{"formula": "TaNbRu2Ir4", "sg": "Pmm2", "case": "in the unit cell of TaNbRu2Co4", "xc": "DFT-r2SCAN", "mean density of states in a window of roughly ±0.2 eV centred on EF [states/eV per atom]": 0.521}
{"formula": "NbGe2", "sg": "I4/mmm", "case": "ε_biax = -0.75% in the (001) plane", "xc": "vdW-DF2", "mean density of states in a window of roughly ±0.2 eV centred on EF [states/eV per atom]": 0.368, "Fermi velocity averaged over the Fermi surface [10⁵ m/s]": 6.157, "elastic strain energy [meV/atom]": 1.594, "average in-plane stress (σxx + σyy)/2 (tensile > 0) [GPa]": -1.811}
{"formula": "Ga2In2As3Sb", "sg": "P3m1", "xc": "DFT-PBEsol", "mean density of states in a window of roughly ±0.2 eV centred on EF [states/eV per atom]": 0.033, "G_VRH [GPa]": 29.28, "Hill-averaged Young's modulus [GPa]": 74.92, "elastic tensor component C11 [GPa]": 97.60, "elastic tensor component C12 [GPa]": 40.50, "elastic tensor component C13 [GPa]": 28.55}
{"formula": "A15 V3Al", "xc": "HISS", "mean density of states in a window of roughly ±0.2 eV centred on EF [states/eV per atom]": 1.120}
{"formula": "HfIr5Al4", "sg": "P4/mmm", "xc": "LAK", "mean density of states in a window of roughly ±0.2 eV centred on EF [states/eV per atom]": 0.172}
{"formula": "V2SiGe", "sg": "Pmc21", "case": "in the unit cell of Ti2SiGe", "xc": "DFT-r2SCAN", "mean density of states in a window of roughly ±0.2 eV centred on EF [states/eV per atom]": 0.996}
{"formula": "Zr3Sb4", "sg": "I4/mmm", "xc": "LAK", "mean density of states in a window of roughly ±0.2 eV centred on EF [states/eV per atom]": 0.442}
{"formula": "Ti4NiRh", "sg": "P4/mmm", "case": "ε_biax = -1% in the (001) plane", "xc": "DFT-PBEsol", "remark": "doubtful: the average over energy may be far from the value at the Fermi level itself, and can even change the other way", "mean density of states in a window of roughly ±0.2 eV centred on EF [states/eV per atom]": 0.674}
{"formula": "Sc2TiO", "sg": "P63/mmc", "case": "ε_biax = +2% in the (0001) plane", "xc": "rev-vdW-DF2+U", "mean density of states in a window of roughly ±0.2 eV centred on EF [states/eV per atom]": 0.797}
{"formula": "Mn6FeGaN2", "sg": "Fm-3m", "xc": "vdW-DF-cx", "mean density of states in a window of roughly ±0.2 eV centred on EF [states/eV per atom]": 0.887, "spin polarisation near the Fermi level [%]": -12.06, "maximum atom-resolved spin moment [μ_B]": 2.445}
{"formula": "PbWS2Se2", "sg": "P-3m1", "xc": "rev-vdW-DF2", "mean density of states in a window of roughly ±0.2 eV centred on EF [states/eV per atom]": 0.428}
{"formula": "MgFe4Ga3", "sg": "R-3m", "case": "at 8 GPa", "xc": "DFT-r2SCAN", "mean density of states in a window of roughly ±0.2 eV centred on EF [states/eV per atom]": 1.034, "spin polarisation near the Fermi level [%]": -69.83, "maximum atom-resolved spin moment [μ_B]": 2.320}
{"formula": "ScP", "sg": "P63/mmc", "xc": "PBEsol+SOC", "mean density of states in a window of roughly ±0.2 eV centred on EF [states/eV per atom]": 0.176}
{"formula": "TiNb2In", "sg": "P42/mmc", "xc": "vdW-DF3-opt1", "mean density of states in a window of roughly ±0.2 eV centred on EF [states/eV per atom]": 1.410}
{"formula": "Cu3Al5", "sg": "C2/m", "xc": "MVS", "mean density of states in a window of roughly ±0.2 eV centred on EF [states/eV per atom]": 0.294}
{"formula": "Ce2PdGe", "sg": "P21/m", "xc": "DFT-PBEsol", "mean density of states in a window of roughly ±0.2 eV centred on EF [states/eV per atom]": 2.888, "spin polarisation near the Fermi level [%]": 53.50, "maximum atom-resolved spin moment [μ_B]": 0.633}